* AlN, Se(N) center, charge 0, spin 1/2, about Cs symmetry, nucleus: Al with 4 N at 1.86 to 1.90 Å, 4.96 Å from the atom with the most spin, mean of 2 alike: r2SCAN on HSE06 geometries (remark: the sign means little, as η is near 1) ²⁷Al quadrupolar coupling constant 2.25 MHz
* alpha-Al2O3, Be(Al) center, charge 0, spin 1/2, about C1 symmetry, nucleus: Al with 6 O at 1.85 to 1.96 Å, 1.9 Å from the atom with the most spin: PBEsol on HSE06 geometries ²⁷Al quadrupolar coupling constant -1.85 MHz, Voronoi atomic spin population ρ -0.003 electrons